Formula & Symmetry & Theory & Result \\
\hline
Ta4AsSe & P4mm & r2SCAN+rVV10 & calculated density 13.34 g/cm^3; atomisation energy per atom 7.01 eV per atom; D(E$_{F}$) 0.34 per eV per atom \\
CdAl$_{2}$GeAs$_{4}$ & I$\bar{4}$, no. 82 & r2SCAN+rVV10 & bulk modulus 71 GPa \\
Ba$_{2}$Pd$_{3}$PtTl$_{2}$In$_{2}$ (111) & P$\bar{4}$m2, no. 115 & r²SCAN & WF 3.3 eV \\
K3TlSe2 & I-42d & HSE & total magnetic moment per atom 0.0 Bohr magnetons per atom \\